triclinic B8Br3Ir6Pt2 [P-1] by r2SCAN meta-GGA => G 24 GPa, E-modulus 62 GPa
hexagonal Ru2Si [P-62m] by r2SCAN meta-GGA => G 108 GPa, E-modulus 286 GPa
Tl2Al2W3MoO16 [P3m1] by r²SCAN+rVV10 => G 31 GPa, E-modulus 78 GPa
Fe5Co6Ga [Immm] by r2SCAN meta-GGA => G 117 GPa, E-modulus 295 GPa
Nb2MoO6(SO4)2 [P-1] by r²SCAN+rVV10 => G 33 GPa, E-modulus 79 GPa
NaTaN2 [Pmmn] by r²SCAN+rVV10 => G 74 GPa, E-modulus 191 GPa
rutile CrO2 [P42/mnm] by DFT (PBEsol) => G 120 GPa, E-modulus 313 GPa
HgBeTe2 [I-42d] by r2SCAN meta-GGA => G 25 GPa, E-modulus 64 GPa
Ti3PtC2 [P63/mmc] by r2SCAN meta-GGA => G 98 GPa, E-modulus 256 GPa
tetragonal AuB2Cr2 [I-4m2] by r2SCAN meta-GGA => G 118 GPa, E-modulus 295 GPa
orthorhombic Ac3IrMg [Cmcm] by DFT (PBEsol) => G 14 GPa, E-modulus 37 GPa
orthorhombic N4Th2Ti [Cmce] by r2SCAN meta-GGA => G 113 GPa, E-modulus 286 GPa
cubic AlCuLiMg [F-43m] by DFT (PBEsol) => G 51 GPa, E-modulus 123 GPa
tetragonal Ge2Sr3 [P4/mbm] by r2SCAN meta-GGA => G 16 GPa, E-modulus 42 GPa
Os2GaAl3 [C2] by r²SCAN+rVV10 => G 125 GPa, E-modulus 313 GPa
Al4C3 [R-3c] by r2SCAN meta-GGA => G 92 GPa, E-modulus 226 GPa